Computed values

Formula  Space group  System  expt.  Theory  Theoretical widest gap near the Fermi level [eV]  Theoretical gap between filled and empty levels [eV]
CuRhF6  P-31c  -  -  DFT-r2SCAN  0.282  0.282
Zn$_{2}$SeTe  #25  P substitutional on Se (site 2 of 2), 1/6 substitution  undoped ZnSe0.5Te0.5 (alloy, F-43m): band gap = 2.12 eV  DFT (LDA)  1.072  0.000
Cd$_{2}$HgSeTe$_{2}$  #156  neutral H interstitial, 36 atoms/cell  -  DFT-HSE06  0.450  0.000
Ag2ZnSiO4  Pc  Na substituting for Ag (site 2 of 2), 1 in 8  -  r2SCANh  2.078  2.078